1. cubic scandia [Ia-3], Zr-F pair (Zr_Sc–F_O), net charge -2, at the Sc lattice position having 6 O atoms 2.08 to 2.16 Å away: r²SCAN (remark: such values missed their lab check, which had only other elements) initial-state ΔEB(Sc 2p), defective minus perfect crystal, for a single atom 2.7 Å from the defect centre (lower signed value of 2 site types there) -0.86 eV, initial-state chemical shift of the scandium 2p binding energy, referenced to the perfect lattice, for the atom with the higher value of 2 distinct kinds lying 2.7 Å from the centre of the defect -0.13 eV, Sc 2p binding energy shift relative to defect-free bulk in the initial-state approximation (single atom 3.1 Å from the defect centre) -0.06 eV, Sc 2p binding energy shift relative to defect-free bulk in the initial-state approximation (single atom 3.6 Å from the defect centre) -1.04 eV, Sc 2p binding energy shift relative to defect-free bulk in the initial-state approximation (single atom 3.8 Å from the defect centre) -0.62 eV, Sc 2p binding energy shift relative to defect-free bulk in the initial-state approximation (single atom 4.2 Å from the defect centre) -0.76 eV